DFT results

CaNb<sub>2</sub>O<sub>4</sub> (space group Cmm2) by GGA-PBEsol => density ρ 5.56 g/cm³
Zr<sub>3</sub>Ge<sub>2</sub>Sb<sub>4</sub> (space group Pmm2) by r²SCAN => density ρ 7.55 g/cm³, ΔE vs. competing phases 1 meV atom⁻¹, cohesive energy E<sub>c</sub> 4.54 eV/atom, DOS at the Fermi level 0.27 per eV per atom
Y<sub>2</sub>Zn<sub>16</sub>Al (space group R3m) by r²SCAN => density ρ 7.05 g/cm³, ΔE vs. competing phases -3 meV atom⁻¹, cohesive energy E<sub>c</sub> 2.15 eV/atom, DOS at the Fermi level 0.18 per eV per atom
TaTe<sub>2</sub> (space group P-1) by r2SCAN+D4 => density ρ 8.59 g/cm³, ΔE vs. competing phases 15 meV atom⁻¹, DOS at the Fermi level 0.28 per eV per atom [experiment: TaTe2 (phase not stated): density = 9.4 g/cm³ (monoclinic)]
CaAlGeN<sub>3</sub> (space group P2<sub>1</sub>) by r²SCAN => density ρ 4.01 g/cm³, ΔE vs. competing phases -11 meV atom⁻¹, cohesive energy E<sub>c</sub> 5.08 eV/atom
RaTi<sub>4</sub>O<sub>3</sub>N<sub>3</sub> (space group I4/mmm) by r²SCAN => density ρ 6.41 g/cm³, ΔE vs. competing phases 52 meV atom⁻¹, cohesive energy E<sub>c</sub> 6.41 eV/atom, DOS at the Fermi level 0.35 per eV per atom
Hf3GaGe4Te (space group I-4m2) by r2SCAN+rVV10 => density ρ 10.04 g/cm³, cohesive energy E<sub>c</sub> 5.25 eV/atom, DOS at the Fermi level 0.273 per eV per atom
MgAg<sub>2</sub> (space group P-3m1), nonmagnetic calculation by r²SCAN => density ρ 7.38 g/cm³, cohesive energy E<sub>c</sub> 2.53 eV/atom, DOS at the Fermi level 0.272 per eV per atom
Ag<sub>16</sub>Mg<sub>7</sub>SnGe<sub>8</sub>Se<sub>32</sub> (space group P1) by HSEsol => density ρ 5.28 g/cm³
Mn<sub>2</sub>RuAg (space group I4/mmm) by r²SCAN => density ρ 8.98 g/cm³, ΔE vs. competing phases 154 meV atom⁻¹, cohesive energy E<sub>c</sub> 3.86 eV/atom, DOS at the Fermi level 0.91 per eV per atom
CaGeSiO<sub>5</sub> (space group C2/c) by r²SCAN => density ρ 4.24 g/cm³, cohesive energy E<sub>c</sub> 5.85 eV/atom
WRe<sub>2</sub>Ni<sub>9</sub> (space group P6<sub>3</sub>/mmc) by r²SCAN => density ρ 13.03 g/cm³, ΔE vs. competing phases 129 meV atom⁻¹, cohesive energy E<sub>c</sub> 5.33 eV/atom, DOS at the Fermi level 0.90 per eV per atom
PtMo<sub>15</sub>O<sub>47</sub> (space group P1) by r²SCAN => density ρ 4.60 g/cm³, ΔE vs. competing phases 42 meV atom⁻¹, cohesive energy E<sub>c</sub> 5.51 eV/atom
Ag10GaAl5F28 (space group P-1) by r2SCAN+rVV10 => density ρ 5.56 g/cm³, ΔE vs. competing phases 6 meV atom⁻¹, cohesive energy E<sub>c</sub> 4.37 eV/atom
LiMgHf<sub>2</sub>B<sub>5</sub> (space group R-3m) by r²SCAN => density ρ 6.96 g/cm³, ΔE vs. competing phases 9 meV atom⁻¹, cohesive energy E<sub>c</sub> 5.98 eV/atom, DOS at the Fermi level 0.12 per eV per atom
Bi<sub>23</sub>MoAs<sub>8</sub>Te<sub>24</sub> (space group P1) by r2SCAN+rVV10 => density ρ 7.63 g/cm³, ΔE vs. competing phases 99 meV atom⁻¹, cohesive energy E<sub>c</sub> 2.78 eV/atom, DOS at the Fermi level 0.07 per eV per atom
GeVO4 (space group I41md) by r2SCAN+U => density ρ 5.43 g/cm³, ΔE vs. competing phases -1 meV atom⁻¹
ZnBeS<sub>2</sub> (space group P4<sub>1</sub>2<sub>1</sub>2) by r2SCAN+rVV10 => density ρ 3.30 g/cm³, ΔE vs. competing phases 72 meV atom⁻¹, cohesive energy E<sub>c</sub> 3.96 eV/atom
K<sub>6</sub>FeW<sub>2</sub>O<sub>12</sub> (space group C2/m) by r2SCANh => density ρ 3.82 g/cm³, ΔE vs. competing phases 11 meV atom⁻¹
B2 ScRh by r²SCAN => density ρ 7.42 g/cm³, ΔE vs. competing phases -132 meV atom⁻¹, cohesive energy E<sub>c</sub> 5.81 eV/atom, DOS at the Fermi level 0.27 per eV per atom
Ni<sub>4</sub>Ga<sub>3</sub>Ge<sub>4</sub> (space group R3m) by LDA => density ρ 7.96 g/cm³, ΔE vs. competing phases 29 meV atom⁻¹, DOS at the Fermi level 0.29 per eV per atom
ThSiC<sub>2</sub> (space group P2<sub>1</sub>/c) by r²SCAN => density ρ 7.00 g/cm³, ΔE vs. competing phases 335 meV atom⁻¹, cohesive energy E<sub>c</sub> 6.53 eV/atom
Rb2PtI6 (space group Fm-3m) by vdW-DF-cx => density ρ 5.41 g/cm³, ΔE vs. competing phases -48 meV atom⁻¹
Ba<sub>3</sub>TiO<sub>5</sub> (space group I4/mcm) by r²SCAN => density ρ 5.64 g/cm³, ΔE vs. competing phases -7 meV atom⁻¹, cohesive energy E<sub>c</sub> 5.94 eV/atom
CdSn<sub>4</sub>Te<sub>5</sub> (space group R-3m) by r2SCAN+rVV10 => density ρ 6.60 g/cm³, cohesive energy E<sub>c</sub> 3.08 eV/atom, DOS at the Fermi level 0.012 per eV per atom
TaOsIr<sub>2</sub> (space group Cmcm) by r²SCAN => density ρ 21.15 g/cm³, ΔE vs. competing phases 15 meV atom⁻¹, cohesive energy E<sub>c</sub> 8.13 eV/atom, DOS at the Fermi level 0.65 per eV per atom
BaSc<sub>4</sub>Ir<sub>4</sub> (space group P4/nmm) by r²SCAN => density ρ 9.71 g/cm³, ΔE vs. competing phases 60 meV atom⁻¹, cohesive energy E<sub>c</sub> 6.12 eV/atom, DOS at the Fermi level 0.32 per eV per atom
Tl<sub>2</sub>Cu<sub>5</sub>Te<sub>5</sub> (space group Cmcm) by GGA-PBEsol => density ρ 7.96 g/cm³, ΔE vs. competing phases 6 meV atom⁻¹, DOS at the Fermi level 0.23 per eV per atom
HP3-SiS<sub>2</sub> by r2SCAN+rVV10 => density ρ 2.35 g/cm³, ΔE vs. competing phases 7 meV atom⁻¹, cohesive energy E<sub>c</sub> 4.40 eV/atom [experiment: SiS2 (Ibam): cohesive energy = 4.21 eV per atom (heats of formation); SiS2 (orthorhombic, Ibam): density = 2.02 g/cm³]
K<sub>2</sub>Au<sub>3</sub>Si<sub>4</sub>O<sub>8</sub> (space group Pmmm) by r²SCAN => density ρ 4.60 g/cm³, ΔE vs. competing phases 146 meV atom⁻¹, cohesive energy E<sub>c</sub> 5.27 eV/atom, DOS at the Fermi level 0.15 per eV per atom
Cu2Ge2WSe4S4 (space group P-42m) by r²SCAN => density ρ 4.66 g/cm³, ΔE vs. competing phases 60 meV atom⁻¹, cohesive energy E<sub>c</sub> 3.91 eV/atom
CaMnFeO<sub>4</sub> (space group Pnma) by r2SCAN+U => density ρ 4.75 g/cm³